Computed values

WPt4 in I4/m, +2.4% biaxial strain in the (110) plane
functional: PET-OMAD-S (machine-learned potential)
energy difference ΔE with respect to the unstrained lattice: 18.91 meV/atom
average in-plane stress (σ$_{xx}$ + σ$_{yy}$)/2 (tensile > 0): 8.305 GPa

tetragonal N$_{4}$TaZr$_{4}$ in No. 87, under biaxial strain of +2% in the (001) plane
functional: PET-OMat-S (machine-learned potential)
energy difference ΔE with respect to the unstrained lattice: 14.33 meV/atom
average in-plane stress (σ$_{xx}$ + σ$_{yy}$)/2 (tensile > 0): 8.359 GPa

monoclinic HfS$_{3}$SeTi in No. 8, strained +5.4% in shear between [001] and [010]
functional: PET-MAD-S 1.6+D3(BJ) (machine-learned potential)
energy difference ΔE with respect to the unstrained lattice: 10.03 meV/atom
shear component of the stress tensor: 2.841 GPa

tetragonal BaO$_{3}$Zr in No. 140, strained +6.75% in shear between [110] and [001]
functional: r²SCAN
energy difference ΔE with respect to the unstrained lattice: 18.96 meV/atom
shear component of the stress tensor: 6.140 GPa

tetragonal Ba$_{2}$HfO$_{6}$Ta in No. 123, under biaxial strain of -1% in the (110) plane
functional: MACE-MPA-0 (machine-learned potential)
energy difference ΔE with respect to the unstrained lattice: 2.861 meV/atom
average in-plane stress (σ$_{xx}$ + σ$_{yy}$)/2 (tensile > 0): -3.230 GPa

trigonal Li$_{2}$Nb$_{6}$O$_{30}$Ti$_{7}$ in No. 143, under uniaxial strain of -4.5% in the [1-100] direction, other dimensions fixed
functional: PBEsol
energy difference ΔE with respect to the unstrained lattice: 13.92 meV/atom
longitudinal stress in uniaxial tension (+) or compression (−): -8.613 GPa

orthorhombic Cd$_{3}$Mg$_{2}$S$_{3}$Se$_{2}$ in No. 44, -1% [001] uniaxial strain
functional: MACE-MPA-0 (machine-learned potential)
energy difference ΔE with respect to the unstrained lattice: 0.188 meV/atom
longitudinal stress in uniaxial tension (+) or compression (−): -0.222 GPa

orthorhombic Sc$_{2}$Se$_{2}$Te in No. 71, under biaxial strain of +0.5% in the (001) plane
functional: PET-OMat-S (machine-learned potential)
energy difference ΔE with respect to the unstrained lattice: 0.481 meV/atom
average in-plane stress (σ$_{xx}$ + σ$_{yy}$)/2 (tensile > 0): 0.556 GPa

Ca2ScAgS4 in P2/m, -1.2% uniaxial strain along [100]
functional: MACE-MPA-0 (machine-learned potential)
energy difference ΔE with respect to the unstrained lattice: 0.776 meV/atom
longitudinal stress in uniaxial tension (+) or compression (−): -0.969 GPa

L12 AgPt$_{3}$ in No. 221, under uniaxial strain of +2.25% in the [111] direction, other dimensions fixed
functional: EAM (force field)
energy difference ΔE with respect to the unstrained lattice: 7.847 meV/atom
longitudinal stress in uniaxial tension (+) or compression (−): 6.936 GPa

orthorhombic B$_{4}$Nb$_{3}$ in No. 71, under biaxial strain of +0.8% in the (010) plane
functional: PET-MAD-S 1.6 (machine-learned potential)
energy difference ΔE with respect to the unstrained lattice: 2.016 meV/atom
average in-plane stress (σ$_{xx}$ + σ$_{yy}$)/2 (tensile > 0): 3.928 GPa

tetragonal Ir$_{5}$Ni$_{3}$ in No. 119, -2.4% biaxial (001) strain at constant perpendicular cell length
functional: CHGNet 0.3.0 (machine-learned potential)
energy difference ΔE with respect to the unstrained lattice: 32.00 meV/atom
average in-plane stress (σ$_{xx}$ + σ$_{yy}$)/2 (tensile > 0): -17.95 GPa

L12 Fe$_{3}$Ge, +3% biaxial (001) strain at constant perpendicular cell length
functional: r²SCAN
remark: doubtful
energy difference ΔE with respect to the unstrained lattice: 23.14 meV/atom

Ti3Pt in Pm-3n, +0.75% shear strain between [110] and [001]
functional: PET-OMAD-S (machine-learned potential)
energy difference ΔE with respect to the unstrained lattice: 0.216 meV/atom
shear component of the stress tensor: 0.585 GPa

rhombohedral Al$_{2}$C$_{2}$N$_{3}$V$_{3}$ in No. 160, under biaxial strain of -3% in the (10-10) plane
functional: MACE-MPA-0 (machine-learned potential)
energy difference ΔE with respect to the unstrained lattice: 23.32 meV/atom
average in-plane stress (σ$_{xx}$ + σ$_{yy}$)/2 (tensile > 0): -14.85 GPa

orthorhombic Al$_{5}$As$_{5}$GaSb in No. 25, strained +3% in shear between [100] and [010]
functional: PET-OMAD-S (machine-learned potential)
energy difference ΔE with respect to the unstrained lattice: 1.614 meV/atom
shear component of the stress tensor: 0.715 GPa

weberite-type La$_{3}$NbO$_{7}$ in No. 62, +2.4% biaxial (100) strain at constant perpendicular cell length
functional: PET-OMat-S (machine-learned potential)
energy difference ΔE with respect to the unstrained lattice: 12.63 meV/atom
average in-plane stress (σ$_{xx}$ + σ$_{yy}$)/2 (tensile > 0): 5.138 GPa

half-Heusler TiPtGe in F-43m, -1.2% biaxial strain in the (110) plane
functional: PET-OMat-S (machine-learned potential)
energy difference ΔE with respect to the unstrained lattice: 4.313 meV/atom
average in-plane stress (σ$_{xx}$ + σ$_{yy}$)/2 (tensile > 0): -3.252 GPa

monoclinic SeTeZr in No. 12, under uniaxial strain of +1.6% in the [010] direction, other dimensions fixed
functional: r2SCAN+D3(BJ)
energy difference ΔE with respect to the unstrained lattice: 1.934 meV/atom
longitudinal stress in uniaxial tension (+) or compression (−): 1.421 GPa

BaSrZrTiO6 in F-43m, +3% uniaxial strain along [001]
functional: rev-vdW-DF2
energy difference ΔE with respect to the unstrained lattice: 9.238 meV/atom
longitudinal stress in uniaxial tension (+) or compression (−): 6.966 GPa

tetragonal CrMo$_{8}$ in No. 139, +2% biaxial (001) strain at constant perpendicular cell length
functional: PET-OMAD-S (machine-learned potential)
energy difference ΔE with respect to the unstrained lattice: 21.20 meV/atom
average in-plane stress (σ$_{xx}$ + σ$_{yy}$)/2 (tensile > 0): 10.94 GPa

Ni12AlAgCu2 in P-1, +1.5% biaxial strain in the (010) plane
functional: MACE-MPA-0 (machine-learned potential)
energy difference ΔE with respect to the unstrained lattice: 3.260 meV/atom
average in-plane stress (σ$_{xx}$ + σ$_{yy}$)/2 (tensile > 0): 2.931 GPa

tetragonal BMg$_{3}$N$_{3}$ in No. 123, under biaxial strain of -0.75% in the (100) plane
functional: r²SCAN
energy difference ΔE with respect to the unstrained lattice: 1.411 meV/atom
average in-plane stress (σ$_{xx}$ + σ$_{yy}$)/2 (tensile > 0): -2.638 GPa

rock-salt RbF in Fm-3m, +2% uniaxial strain along [110], other dimensions held
functional: PET-OMat-S+D3(BJ) (machine-learned potential)
energy difference ΔE with respect to the unstrained lattice: 1.238 meV/atom
longitudinal stress in uniaxial tension (+) or compression (−): 0.857 GPa